First-principles data

Q: What does PBE+D3 give for monoclinic indium digermanate (at 12 GPa)?
A: The reciprocal of the direction-averaged inverse hole effective mass is 1.721 m0.